| crystal | space group | functional | computed band gap [eV] |
|---|---|---|---|
| Na2GeOSe2 | Cmc21 | HSE06 | 2.8 |